DFT results

SiH3(NMe2) adsorbed on hydroxylated monoclinic HfO2(-111), with 2.3 terminal OH and 2.3 bridging OH per nm², undissociated, 0.76 molecules/nm² | RPBE-D3//r2SCAN+rVV10 (remark: not checked against measurements) | adsorption energy (negative if bound) -0.95 eV
SrPb3 [Pm-3m], r2SCAN structure | r2SCAN + SOC (remark: the lattice has imaginary phonons at 295 K in one or more functionals) | product ρλ of resistivity and mean free path (constant mean free path) 30.3 ×10⁻¹⁶ Ω m²
Cl2 adsorbed on bare W(110), coverage 0.88 per nm², reacted: split into 2 × Cl (on W), 1 Cl-Cl bond opened | r2SCAN+rVV10 (remark: this method missed its lab check) | reactive adsorption energy from the gas (negative if exothermic) -6.22 eV
amorphous InGaZnO₄, O atom (bonded to 1 Ga and 2 Zn; 3.96 Å from the defect) at an O vacancy holding one H (charge -1; as H on metal; the missing O was bonded to 1 In, 1 Ga and 2 Zn; nearest metals Ga at 2.0 Å, In at 2.1 Å, Zn at 2.3 Å, Zn at 2.4 Å and In at 3.6 Å) | LAK on r2SCAN geometries (remark: such values missed their lab check; a learned potential made the glass; it may ionize in a larger cell; metals trap two of the electrons, and in HSE06 such forms are almost never as stable as charge +1) | quadrupole coupling C_Q of ¹⁷O 5.05 MHz
the reaction Ir(CH2CHCH2)(CO)3* → Ir(CO)3* + CH2CHCH2* on Ir(111) | rev-vdW-DF2 (remark: this method puts whole depositions too far uphill; a bond is so stretched that an adsorbate may be little more than its pieces; a ligand is bound by another atom than usual) | reaction energy (each species adsorbed separately) -0.43 eV
bare RuAl (110) substrate, surface Al atom (bonded to 6 Ru and 4 Al, and to 2 C and Ru of the adsorbate; 0.1 Å below the adsorbate-free surface's top heavy atom) beside reacted tricarbonyl(2,3-dimethylbutadiene)ruthenium (split into C8H10O2Ru (on Al and Ru) and CO (on Ru)), surface coverage 1.00 nm⁻² | r2SCAN+rVV10 (remark: other products may be lower) | shortest bond length Al-Ru 2.47 Å | longest bond length Al-Ru 2.69 Å | shortest bond length Al-Al 2.88 Å | longest bond length Al-Al 3.02 Å | shortest bond length Al-C (to the adsorbate) 2.28 Å | longest bond length Al-C (to the adsorbate) 2.34 Å
amorphous Al2O3 with 7.2 OH per nm², reaction O-H* + Mo(PhEt)2 → O-Mo(PhEt)(PhEt·H)* (Mo(PhEt)2 = bis(ethylbenzene)molybdenum) at a full inhibitor layer of bis(dimethylamino)dimethylsilane (bound by SiMe2(NMe2)2 + H* → SiC4H12N* + C2H7N; 1.8 per nm²), less one molecule per cell,, 1.11 nm² cell | rev-vdW-DF2//r2SCAN+rVV10 (remark: not checked against measurements; an unconfirmed saddle; one patch of a glass that a learned potential made; the slab has a lower form) | transition-state energy (relative to the separated reactants) 0.48 eV | shift of the transition-state energy by the inhibitor (inhibited less uninhibited surface, each at its best site) 0.01 eV
cobalt disilicide [Fm3̄m], tin atom occupying a silicon lattice site (SnSi) | PBEsol (remark: not checked against measurements) | formation energy relative to that of Sn's most stable site (extreme Co-rich limit, where a native defect costs no energy) 0.00 eV | formation energy relative to that of Sn's most stable site (extreme Si-rich limit, where a native defect costs no energy) 0.00 eV | formation energy relative to that of Sn's most stable site (chemical potentials midway between their two extremes) 0.00 eV
Si(001)-(2×1) with all other surface sites capped by H, reaction GeH2* → Ge* + H2(g) (elimination from an adsorbed fragment; the group's H leaves with one of its own H atoms) bridging neighbouring atoms of two dimers in one row (Si and Si), 2.36 nm² supercell | rev-vdW-DF2//r2SCAN+rVV10 (remark: not checked against measurements) | activation barrier 1.49 eV | reverse barrier (from the adsorbed products) 1.06 eV
surface reaction MoO₂Cl₂_ads → MoOCl₂_ads + O_ads on single-crystal Mo(111) | rev-vdW-DF2 (remark: it probably has a faster way to split) | Mo-O distance in the transition state (breaking bond) 2.74 Å | magnitude of the transition state's imaginary frequency (rigid slab) 155 cm-1 | net Bader charge on the adsorbate in the transition state -2.32 e | zero-point correction to the forward barrier -0.03 eV
amorphous SiO₂ with 4.1 OH/nm², reaction OH* + MeSO3H → O3SMe* + H2O (surface group's replacement), 1.45 nm² supercell | transition-state theory on r2SCAN+rVV10 (remark: not checked against measurements; one patch of a glass that a learned potential made) | log10 of the rate constant of crossing the barrier in s⁻¹ (from the adsorbed state, 400 °C) 4.9
ScAu₄ [I4/m], structure optimized with r2SCAN | HSE06 + Boltzmann transport with a constant mean free path (remark: not checked against measurements) | transverse orbital magnetoresistance Δρ/ρ (averaged over three axes, with field times mean free path at 100 T nm) 1.1 % | transverse orbital magnetoresistance Δρ/ρ (averaged over three axes, with field times mean free path at 1000 T nm) 29 % | longitudinal orbital magnetoresistance Δρ/ρ (averaged over three axes, with field times mean free path at 100 T nm) 0.73 % | longitudinal orbital magnetoresistance Δρ/ρ (averaged over three axes, with field times mean free path at 1000 T nm) 18 %
gas-phase reaction SiH3(NEt2) + H2O → SiH2(NEt2)(OH) + H2 | ωB97M(2)//PBE0-D3(BJ) | reaction enthalpy at 298 K -97.5 kJ/mol
one Mo atom filling a single Si vacancy in the top atomic layer of the Si-terminated (011) facet of IrSi, b < a < c setting | BEEF-vdW on rescaled rev-vdW-DF2 geometries (remark: the same calculation in rev-vdW-DF2 missed its lab check on pure metals) | substitution energy (Mo taken from solid Mo, Si returned to solid Si) 2.60 eV
Si nitride Si-N bond cleavage by HF + H₃O⁺ (Si(OH)₂F-NHSiH₃ cluster, water as solvent), associative reaction path, 1 M etchant as a preformed complex, 3 added explicit waters | r2SCAN-D4/SMD//B3LYP-D4 (remark: this method missed its lab check; ωB97M-V's Si-N barriers are far below those from measured etch rates) | Gibbs energy barrier at 25 °C (largest rise from the reactants or any minimum reached first) 36.9 kJ/mol | log10 of the Eyring rate per bond in s⁻¹ (25 °C, 1 mol/L of preassociated etchant) 6.3
gas-phase ion-pair formation e⁻ + Si(nBu)F3 → SiF3⁻ + nBu⁺ (rearranged) + e⁻ | B2GP-PLYP-D3(BJ)//ωB97X-D3(BJ) (remark: not checked against measurements) | thermochemical threshold energy at 0 K 8.88 eV
γ-Nb4N3 [I4/mmm], r2SCAN structure | LAK + Boltzmann transport with a constant relaxation time (remark: the same calculation in r2SCAN missed its lab check on Hall coefficients for a constant mean free path; a component's sign depends on the scattering that is assumed) | ordinary weak-field Hall coefficient at 295 K (negative if electron-like) (field along a) 0.247 ×10⁻¹⁰ m³/C | ordinary weak-field Hall coefficient at 295 K (negative if electron-like) (field along c) -0.752 ×10⁻¹⁰ m³/C | ordinary weak-field Hall coefficient at 295 K (negative if electron-like) (averaged over directions) -0.086 ×10⁻¹⁰ m³/C
CH₃C/NbSi₂(101̄2) (Si-terminated) | rev-vdW-DF2 | shortest bond from adsorbate C to surface Si 1.84 Å | shortest bond from adsorbate C to surface Nb 2.32 Å | C-C bond length within the adsorbate 1.52 Å | C-H bond length within the adsorbate 1.10 Å
layered hexagonal (held flat) GaN with Zn on 6.25% of the cation sites and compensating vacancies on 2.08% of the N sites, stress-free, one quasi-random Ga45Zn3N47 cell | r2SCAN+rVV10 (remark: not checked against measurements) | energy relative to the wurtzite phase 442.8 meV per formula unit
aqueous cleavage of the Si-C bond of Si(OH)3-CH2Cl (a cluster model of a low-k film, as made or after a plasma) by water, pure water, 3 explicit water molecules added, via the associative pathway | LC-ωPBE-D3(BJ)/SMD//B3LYP-D4 (remark: this method missed its lab check) | Gibbs energy barrier at 25 °C (largest rise from the reactants or any minimum reached first) 183.9 kJ/mol | log10 of the Eyring rate per bond in s⁻¹ (25 °C, in pure water) -19.4
β-trisilicon tetranitride, osmium atom occupying a silicon lattice site (OsSi), net spin moment: 1 μB for charge -1, 0 μB for charge -2, metastable defect configuration for charge -2 | HISS (remark: one charge is never the lowest (negative U); a lower electronic state was found; such values missed their lab check) | emission width at 0 K (hole capture at charge -2) 0.51 eV
first transition state of Si-O bond breaking in the aqueous etching of SiO₂ by H₂SO₄ (modeled with the Si(OSiH₃)(OH)₂-OSiH₃ cluster), 3 further explicit waters, etchant at 1 mol/L, its parts already together, associative path; at this point: Si-O forms and 2 H transfers | ωB97M-V/SMD//B3LYP-D4 | Si-O Wiberg bond order (bond to the leaving group) 0.53 | intrinsic atomic orbital charge on the central Si 1.86 e | intrinsic atomic orbital charge on the leaving O -0.97 e | Si-O Wiberg bond order (forming bond) 0.35
amorphous 1:1:4 indium-gallium-zinc oxide, In atom (bonded to 5 O; 3.80 Å from the defect) at an O vacancy holding one H (charge -1; as H on metal; the missing O was bonded to 1 In and 3 Zn; nearest metals Ga at 1.5 Å, In at 1.8 Å, Zn at 2.5 Å, Zn at 2.6 Å and Zn at 3.3 Å) | r2SCAN (remark: such values missed their lab check, which had only other elements; a learned potential made the glass; metals trap two of the electrons, and in HSE06 such forms are almost never as stable as charge +1) | quadrupole coupling C_Q of ¹¹⁵In -52 MHz | field-gradient asymmetry η 0.74
gas-phase dissociative ionization e⁻ + SnCl3(OMe) → SnCl2(OMe)⁺ + Cl + 2 e⁻ | r2SCAN-D4//ωB97X-D3(BJ) (remark: not checked against measurements) | thermochemical threshold energy at 0 K 11.89 eV
an extra Rh atom in amorphous TiN, relaxed from the largest voids, mean over sites | r2SCAN (remark: not checked against measurements; a learned potential made the glass) | solution energy (against bulk Rh) 0.49 eV
amorphous 2:2:1 indium-gallium-zinc oxide, O atom (bonded to 3 In and 1 Zn; 3.95 Å from the defect) at interstitial H (charge -1; as a hydroxyl; nearest metals Ga at 2.4 Å, In at 2.4 Å, Zn at 2.5 Å, Zn at 2.7 Å and In at 3.1 Å) | HSE06 on r2SCAN geometries (remark: such values missed their lab check; a learned potential made the glass; metals trap two of the electrons, and in HSE06 such forms are almost never as stable as charge +1; includes a lasting rearrangement of the glass) | quadrupole coupling C_Q of ¹⁷O -1.47 MHz
iodine adatom layer on the silicon-terminated (112) surface of the tetragonal polymorph of MoSi₂, supercell area of 1.24 nm² | optB88-vdW//rev-vdW-DF2 (remark: not checked against measurements) | mean formation energy per adsorbate (0.8 per nm², against I2(g)) -1.63 eV | mean formation energy per adsorbate (1.6 per nm², against I2(g)) -1.61 eV | mean formation energy per adsorbate (3.2 per nm², against I2(g)) -1.56 eV | mean formation energy per adsorbate (4.8 per nm², against I2(g)) -1.51 eV
isolated Be⁰–Tc⁰ atom pair, lowest state found, V(r)/(Z_1Z_2e²/4πε_0r) | scalar-relativistic r2SCAN (remark: not checked against measurements) | screening function (0.35 Å apart) 0.145 | screening function (0.4 Å apart) 0.117 | screening function (0.45 Å apart) 0.0946 | screening function (0.5 Å apart) 0.0775 | screening function (0.6 Å apart) 0.0536
tetragonal WSi₂(112) slab with Si termination and a CO adsorbate layer, supercell area of 1.24 nm² | optB88-vdW//rev-vdW-DF2 (remark: not checked against measurements; the surface itself rearranges; at best metastable in rev-vdW-DF2; lies above a mixture of thinner and denser layers in rev-vdW-DF2) | mean adsorption energy per adsorbate (negative if bound) (9.6 per nm²) -0.64 eV
aqueous cleavage of the B-O bond of B(OH)2-OSi(OH)3 (a cluster model of borosilicate glass) by water (helped by H2PO4⁻), associative attack at 1 molar etchant, with 3 more water molecules included explicitly | ωB97M-V/C-PCM//B3LYP-D4 (remark: this method missed its lab check) | Gibbs energy barrier at 25 °C (largest rise from the reactants or any minimum reached first) 26.2 kJ/mol | log10 of the Eyring rate per bond in s⁻¹ (25 °C, 1 mol/L of etchant) 8.2
interstitial H in amorphous In-Ga oxide (In:Ga = 1:5), mean over O sites bonded to 4 Ga | r2SCAN (remark: a learned potential made the glass; not checked against measurements) | energy relative to the average O site (charge +1) 0.12 eV
aluminium [Fm3̄m], Ta_Al-O_i pair, supercell of 108 sites, pair distance 4.31 Å, 1 shared host neighbour, O with 4 neighbouring Al | r2SCAN | change in the relaxation volume on pairing 0.6 Å³ | largest displacement of a host atom 0.16 Å | Bader charge of Ta -1.03 e | shortest Ta-Al distance 2.72 Å | displacement of Ta off the lattice site 0.01 Å | Bader charge of O -1.86 e